Simulation summary

Q: What does r²SCAN give for a BaNd2PtO5(001) slab in P4/mbm (outermost layer a half layer of O, subsurface Nd2O, from the bulk band edges) (remark: 4f levels left out)?
A: The IP is 5.31 eV.

Task: estimate the r2SCAN+rVV10 with HSE06 band edges result for Sb on In's site in InAlSb2 in R3m (in the growth that favours it most).
Answer: ΔHf (EF = E_VBM + Eg/2) 1.51 eV

Q: What does r²SCAN give for the (001) surface of Hg(OH)F in P212121 (ending in OHF over Hg, from the bulk band edges)?
A: The electron affinity (EA) is 4.81 eV.

Q: What does r²SCAN give for a HfTi2Mn(010) slab in Immm (outermost layer HfTi2Mn, subsurface HfTi2Mn)?
A: The γ_surf is 2.37 J m⁻².

Q: What does HSE06 give for bismuth on the yttrium site in YBiO4 in P2/c (remark: further charges may be stable)?
A: The ε(+2/0) − Ev is 1.14 eV and the Ec − ε(+2/0) is 1.02 eV.

Q: What does r²SCAN give for a La3Ir2(0001) slab in R-3 (outermost layer La, subsurface 3 La)?
A: The workfunction is 2.57 eV.

Q: What does r2SCAN on a learned potential's paths give for aluminum vacancy hopping in hexagonal Al4SiC4 (ion charge: 3, path: the easiest)?
A: The migration energy barrier is 1.31 eV.

Task: estimate the r²SCAN result for the (10-11) surface of Co3Ru in P-6m2 (ending in Ru over Co).
Answer: workfunction 4.53 eV

Task: estimate the r2SCAN+U result for a random substitutional alloy of (V0.375In0.625)2O3 in C2/c.
Answer: average sphere-integrated spin moment magnitude per V atom 1.52 μB

Task: estimate the r²SCAN result for a Nb7S8(0001) slab in P3m1 (outermost layer 3 S, subsurface 4 Nb).
Answer: workfunction 5.27 eV

Q: What does r2SCAN+U give for a SrV2O5(010) slab in Pmmn (outermost layer O, subsurface V, O and SrO)?
A: The γ_surf is 1.03 J m⁻².

Task: estimate the r2SCAN+rVV10 with HSE06 band edges result for interstitial hydrogen in BaSnS3 in Pnma (remark: further charges may be stable).
Answer: unpaired electron count at charge +1 0.00 and unpaired electron count at charge 0 1

Task: estimate the HSE06 result for a C10H18Cu2N4O10(010) slab in P-1 (outermost layer a half layer of H, subsurface O, 2 H, a half layer of H and NO, from the bulk band edges).
Answer: electron affinity (EA) 2.13 eV

Task: estimate the HSE06 result for Se on Tl's site in Tl2GeSe3 in P-1 (site 2i at 0.11 0.44 0.33).
Answer: ε(+1/-1) − Ev 0.81 eV and Ec − ε(+1/-1) 0.78 eV

Task: estimate the r2SCAN+rVV10 with HSE06 band edges result for a fluorine-on-tellurium substitution in Cu2ZrTe3 in C2/m (4i site, fractional coordinates 0.42, 0, 0.64, growth regime where this defect forms most readily).
Answer: ΔHf (EF = E_VBM + Eg/2) 1.95 eV

Q: What does r2SCAN with HSE06 band edges give for a vanadium-on-gallium substitution in CaGa2Se4 (calcium selenogallate) in Fddd (Wyck. 32h, x/a = 0.08, y/b = 0.3, z/c = 0.25)?
A: The unpaired electron count at charge +2 is 0.00, the unpaired electron count at charge +1 is 1, the unpaired electron count at charge 0 is 2, the unpaired electron count at charge -1 is 3 and the unpaired electron count at charge -3 is 3.